Calculated properties

Within DFT-HSE06, double perovskite Cs2InSbCl6 is found to have an average volume per atom of 36.2 A^3/atom. NaCaPt2P2 [No. 164] was studied in DFT-r2SCAN, where its average volume per atom equals 20.0 A^3/atom. YNiGe3 [Cmmm] was studied in DFT-r2SCAN, where its average volume per atom equals 17.9 A^3/atom. Within r2SCAN+rVV10, RbNbCl6 [No. 148] is found to have an average volume per atom of 26.8 A^3/atom. SbBO4 [No. 82] was studied in DFT-r2SCAN, where its average volume per atom equals 13.2 A^3/atom. Within DFT-r2SCAN, Nd8Ti9O24S6 [No. 12] is found to have an average volume per atom of 14.8 A^3/atom. NaSnP [No. 186] was studied in DFT-r2SCAN, where its average volume per atom equals 25.6 A^3/atom. NaBiTi2O6 [No. 146] was studied in r2SCANh, where its average volume per atom equals 11.7 A^3/atom.